Calculated properties

Compound	Symmetry	Functional	EFG Vzz (K) [×10²¹ V/m²]	Asymmetry parameter of the electric field gradient at K	K quadrupolar coupling constant CQ (absolute value) [MHz]	Highest-frequency K NQR line [MHz]	EFG Vzz (H) [×10²¹ V/m²]	Asymmetry parameter of the electric field gradient at H
KHSe3	P-1, no. 2	r²SCAN+rVV10	1.64	0.29	2.39	1.21	1.60	0.11